Simulation summary

Compound  Symmetry  Theory  Calculated band gap [eV]
rubidium sodium rhodium iodide (Rb$_2$NaRhI$_6$)  No. 164  PBEsol  1.2
LaYSeS  No. 160  MS2  0.0